First-principles data

With r2SCAN + T-matrix and Boltzmann transport, we obtain for Br$_\text{C}$ in 3C-silicon carbide (space group F$\bar{4}$3m, cubic) (q = +3, without phonon-carrier scattering) (remark: this method missed its lab check on dopants that give free carriers; the defect's scattering is probably a little low; may not be converged in the phonon mesh) a defect density threshold for 10% suppression of κ$_{ph}$ at T = 300 K of 2.2e+18 cm⁻³ and a defect density threshold for 50% suppression of κ$_{ph}$ at T = 300 K of 5.2e+19 cm⁻³.